Calculated properties

trigonal Pt3TeSe5 (space group No. 156) was studied in r2SCAN+D3(BJ), where its lattice constant a equals 3.790 Å and its lattice constant c equals 15.51 Å.

Within DFT (PBEsol), Si3Ge2Sn (space group P3m1) is found to have a lattice constant a of 4.021 Å, a lattice constant c of 9.912 Å, a density of 4.166 g/cm³, a mean distance to the nearest neighbour of 2.430 Å and a shortest distance between two atoms other than H of 2.356 Å.

A Ta atom occupying a Ti lattice site in rutile TiO2 (biaxial ε∥ = -1% on (001), 12.5% Ta) was studied in DFT (PBEsol), where its lattice constant a equals 4.548 Å, its lattice constant c equals 2.988 Å, its mean distance from the doped site to its 6 nearest neighbours equals 1.971 Å and its change in volume per atom equals 1.042 %.

Within DFT (PBEsol), CsScBr2Cl (space group Cmmm) (under +2.25% of biaxial strain in the (110) plane) is found to have a lattice constant a of 7.447 Å, a lattice constant b of 7.752 Å and a lattice constant c of 5.165 Å.

Within DFT (PBEsol), a La atom occupying a Ba lattice site in cubic BaSnO3 (1 of 8 replaced) is found to have a lattice constant a of 4.147 Å, a mean distance from the doped site to its 12 nearest neighbours of 2.814 Å and a change in volume per atom of 0.896 %.

Within DFT (PBEsol), an In atom occupying a Zn lattice site in orthorhombic Cu2ZnO4 (space group No. 70) (1 of 4 replaced) is found to have a lattice constant a of 7.661 Å, a lattice constant b of 7.729 Å, a lattice constant c of 10.56 Å, a mean distance from the doped site to its 4 nearest neighbours of 2.070 Å and a change in volume per atom of 2.498 %.

trigonal TaSi2 (space group No. 151) was studied in r2SCAN meta-GGA, where its lattice constant a equals 4.781 Å and its lattice constant c equals 6.560 Å.

Within r2SCAN meta-GGA, a substitutional Pd dopant in Ag (3.7% Pd doping) is found to have a lattice constant a of 4.098 Å, a mean distance from the doped site to its 12 nearest neighbours of 2.883 Å and a change in volume per atom of -0.436 %.

monoclinic Pb3GeTeSe3 (space group No. 8) was studied in DFT (PBE), where its lattice constant a equals 8.954 Å, its lattice constant b equals 8.899 Å, its lattice constant c equals 6.211 Å and its β of the conventional cell equals 90.06 °.

I substituting for Te in MnTe (space group P63/mmc) (1 in 16) was studied in DFT-LDA, where its lattice constant a equals 4.047 Å, its lattice constant c equals 5.235 Å, its mean distance from the doped site to its 6 nearest neighbours equals 2.807 Å and its change in volume per atom equals 1.259 %.

A Ge atom occupying a Bi lattice site (site 2 of 3) in a sheet of In2SbBi (1 of 6 replaced) was studied in DFT (PBEsol), where its lattice constant a equals 4.742 Å, its height between the outermost atoms equals 13.43 Å, its mean distance from the doped site to its 4 nearest neighbours equals 2.898 Å and its change in area per atom equals -1.196 %.

Sr2CuAsO6 (space group Fm-3m) was studied in DFT (PBEsol), where its lattice constant a equals 7.674 Å.

A Ge atom occupying an In lattice site (site 2 of 2) in monoclinic InGaAlN3 (space group No. 8) (1 of 6 replaced) was studied in DFT (PBE), where its lattice constant a equals 12.18 Å, its lattice constant b equals 3.283 Å, its lattice constant c equals 7.816 Å, its mean distance from the doped site to its 4 nearest neighbours equals 1.907 Å and its change in volume per atom equals -1.258 %.

Bi substituting for Mn in MnS (space group I-4m2) (1 in 16) was studied in r2SCAN meta-GGA, where its lattice constant a equals 3.962 Å, its lattice constant c equals 5.561 Å, its mean distance from the doped site to its 4 nearest neighbours equals 2.749 Å and its change in volume per atom equals 2.514 %.

A Sb atom occupying a Sn lattice site in monoclinic SnSi2O6 (space group No. 5) (1 of 4 replaced) was studied in DFT (PBEsol), where its lattice constant a equals 9.148 Å, its lattice constant b equals 4.884 Å, its lattice constant c equals 5.781 Å, its mean distance from the doped site to its 4 nearest neighbours equals 1.985 Å and its change in volume per atom equals 1.257 %.

Within DFT (PBE), orthorhombic Cd2HgSeTe2 (space group No. 44) is found to have a lattice constant a of 4.583 Å, a lattice constant b of 4.604 Å and a lattice constant c of 19.50 Å.